Q: What does r2SCAN meta-GGA give for BiGaCl4 in P-4, no. 81?
A: The net magnetic moment μ is 0.00 μB per atom.

Q: What does r2SCAN meta-GGA give for TiAl12 in P6_3/m, no. 176 (remark: the magnetic order is undecided)?
A: The net magnetic moment μ is 0.00 μB per atom.

Q: What does HSE06 hybrid DFT give for ordered In0.75Ga0.25N in Pmn2_1, no. 31?
A: The theoretical Eg (direct) is 1.12 eV and the theoretical band gap with SOC is 1.12 eV.

Q: What does r²SCAN+rVV10 give for the Cu3TaTe2Se2 (1 1 1) surface in F-43m, no. 216 (remark: may be polar)?
A: The γ_surf is 0.79 J m-2.

Q: What does r2SCAN meta-GGA give for Tl2InCr2HfSe8 in C2/m, no. 12?
A: The formation energy is -0.84 eV atom⁻¹.

Task: estimate the r2SCAN meta-GGA result for the Fe13Ir3 (1 0 2) surface in P4/mmm, no. 123.
Answer: γ_surf 2.66 J m-2

Task: estimate the HSE06 hybrid DFT result for CaMg15O16 in Cmmm, no. 65.
Answer: net magnetic moment μ 0.00 μB per atom

Q: What does r²SCAN+rVV10 give for the (10-12) surface of CsNO3 in P31?
A: The γ_surf is 0.30 J m-2.

Q: What does DFT-LDA give for Al at infinite dilution in Y16AlSi11 in P-4, no. 81?
A: The dopant heat of solution ΔH_sol is -0.10 eV, the dopant solution energy at the solubility limit is 0.62 eV, the dopant relaxation volume is 4.4 Å³ and the binding energy E_bind between a dopant atom and a vacancy is 0.14 eV.

Task: estimate the revTPSS result for H at an interstitial site (H_i) in NbGeAs in P4/nmm, no. 129 (remark: in a cell of 12 atoms).
Answer: E_bind (single H interstitial) -1.36 eV and effective volume of one added hydrogen atom 3.8 Å³

Q: What does r2SCAN meta-GGA give for disodium trisilicate in C2/c, no. 15?
A: The rigidity modulus is 74 GPa and the E is 182 GPa.

Q: What does derived from HSE06, and from the study of self-trapping (r²SCAN, with the carrier's self-interaction removed), with any spin-orbit correction give for Rb8K8Na7InAl8F48 in Fm-3m, no. 225?
A: The theoretical energy gap, corrected for any spin-orbit coupling, minus the depth of the self-trapped hole (STH) state measured from the VBM is 2.05 eV.

Q: What does r²SCAN+U give for Mg4Fe8(SO4)7(SeO4)F8 in P1, no. 1?
A: The bulk modulus is 69 GPa.

Task: estimate the r²SCAN+rVV10 result for OsPt2Sb2As2Te2 in P2_1, no. 4.
Answer: mass density 10.83 g cm⁻³, energy above the convex hull of competing phases 47 meV/atom and cohesive energy 4.53 eV atom⁻¹

Task: estimate the HSE06 hybrid DFT result for Cu4Ga4Si7P12S4 in P-4, no. 81.
Answer: mean atomic volume 18.8 Å3/atom

Task: estimate the r2SCAN meta-GGA result for the Hf8N (1 1 -2) surface in P2/m, no. 10.
Answer: E_vac − EF 3.90 eV

Q: What does HSE06 hybrid DFT give for CuTaW3O12 in P-1, no. 2?
A: The mean atomic volume is 12.6 Å3/atom.

Q: What does r2SCAN meta-GGA give for the SrSc6Hf7N14 (2-1-13) surface in R-3, no. 148?
A: The γ_surf is 1.56 J m-2.

Q: What does r2SCAN meta-GGA give for TaW4 in R-3m, no. 166?
A: The formation energy is -0.08 eV atom⁻¹.

Task: estimate the r2SCAN meta-GGA result for NbV4O4 in C2/m.
Answer: mass density 6.44 g cm⁻³, cohesive energy 5.92 eV atom⁻¹ and DOS(EF) 0.285 per eV per atom

Q: What does r2SCAN meta-GGA give for CuZn2AlSe4 in I-42m, no. 121?
A: The rigidity modulus is 31 GPa and the E is 80 GPa.

Task: estimate the LAK result for Be15Al2Si15P32 in P-4.
Answer: net magnetic moment μ 0.00 μB per atom

Task: estimate the HSE06+D3 result for KMg2BiTe in Pnma, no. 62.
Answer: theoretical Eg (direct) 1.50 eV and mass density 4.49 g cm⁻³

Q: What does DFT (PBEsol) give for the BaCoGa6 (1 0 1) surface in P4/mmm, no. 123 (NM calculation)?
A: The E_vac − EF is 3.03 eV.